{"formula": "orthorhombic dipotassium triselenide", "sg": "Cmc2_1, orthorhombic", "case": "(010)-plane biaxial strain: -3%", "xc": "CHGNet 0.3.0 (machine-learned potential)", "remark": "doubtful: it relaxed to a cell whose proportions differ from the given one's by over 8%; without LO-TO splitting", "highest Γ-point phonon frequency [cm⁻¹]": 168}
{"formula": "orthorhombic InAuPdPt", "sg": "Pmm2, orthorhombic", "case": "(001)-plane biaxial strain: -1%", "xc": "PBE", "DOS within ~0.2 eV of EF [states/eV per atom]": 0.281, "Fermi velocity averaged over the Fermi surface [10⁵ m/s]": 8.480, "elastic strain energy [meV per atom]": 2.101, "average in-plane stress (tensile positive) [GPa]": -1.970}
{"formula": "Sc2Se2Te", "case": "sheet", "xc": "PBE", "remark": "doubtful: it includes the strain energy of another functional's geometry", "formation enthalpy [eV atom⁻¹]": -1.49}
{"formula": "hexagonal CeLaBr6", "sg": "P-6, hexagonal", "xc": "HSE06", "highest spin magnetic moment among all atomic sites [μ_B]": 0.983}
{"formula": "cubic AlIr4Ti", "sg": "F-43m, cubic", "xc": "MACE-MPA-0 (machine-learned potential)", "bulk modulus B0 [GPa]": 233}
{"formula": "Mg2SnSiN4", "sg": "I-4", "case": "+1.5% uniaxial strain along [100]", "xc": "LDA", "remark": "without LO-TO splitting", "highest Γ-point phonon frequency [cm⁻¹]": 779}
{"formula": "tetragonal CdK2F2I2", "sg": "P4/mmm, tetragonal", "xc": "HSE06@PBE", "calculated E_gap [eV]": 3.60}
{"formula": "cubic PdCa", "sg": "Pm-3m, cubic", "case": "in the CaHg lattice", "xc": "PBEsol", "DOS within ~0.2 eV of EF [states/eV per atom]": 0.419, "directionally averaged bare plasma frequency [eV]": 4.462, "orientationally averaged ρλ figure of merit [10⁻¹⁶ Ω m²]": 18.12}
{"formula": "suredaite (SnPbS3)", "xc": "PET-OMat-S (machine-learned potential)", "formation enthalpy [eV atom⁻¹]": -0.45}
{"formula": "orthorhombic Ga3In2N2As3", "sg": "Imm2, orthorhombic", "case": "+0.5% [100] uniaxial strain", "xc": "PET-MAD-S 1.6 (machine-learned potential)", "elastic strain energy [meV per atom]": 0.175, "stress along the uniaxial loading direction (positive for tension) [GPa]": 0.572}
{"formula": "cubic Fe2Ni", "sg": "Fm-3m, cubic", "xc": "RPBE", "volume [A^3/atom]": 14.2}
{"formula": "tetragonal ZrGeSb", "sg": "P4/nmm, tetragonal", "case": "strained +4.5% in shear between [100] and [001]", "xc": "PET-MAD-S 1.6 (machine-learned potential)", "elastic strain energy [meV per atom]": 11.15, "shear stress [GPa]": 3.543}
{"formula": "RuCo2PtSi8", "sg": "P4/mmm", "xc": "PBEsol", "calculated E_gap [eV]": 0.00}
{"formula": "orthorhombic PtIrReV", "sg": "Pmm2, orthorhombic", "xc": "PBE", "DOS within ~0.2 eV of EF [states/eV per atom]": 0.573, "Fermi velocity averaged over the Fermi surface [10⁵ m/s]": 4.254}
{"formula": "tetragonal WHfSe5", "sg": "I4mm, tetragonal", "case": "under an applied pressure of 1 GPa", "xc": "PBE", "relative volume change [%]": -2.467}
{"formula": "rhombohedral P4Te3", "sg": "R-3m, rhombohedral", "xc": "rVV10", "formation enthalpy [eV atom⁻¹]": 0.25}